1. BaCaZnSe3 (Cmcm): GGA-PBEsol average high-frequency dielectric constant 6.298, mean long-wavelength refractive index 2.510
2. SrHfO₃ (R3̄, no. 148), under biaxial strain of +1% in the (0001) plane: HSE theoretical band gap Eg 6.09 eV; vs lab value: unstrained SrHfO3 (cubic perovskite, Pm-3m): band gap 6.1 eV
3. Cu₂SiO₃ (Cmc2₁, no. 36): GGA-PBEsol (remark: without LO-TO splitting) maximum zone-center phonon frequency (no LO-TO splitting) 1152 cm⁻¹
4. RbTlCuAuI4 (C2), -1% uniaxial strain along [100]: HSE (remark: doubtful: the k-points may have missed a band edge, or a crossing of bands) theoretical smallest direct gap 3.816 eV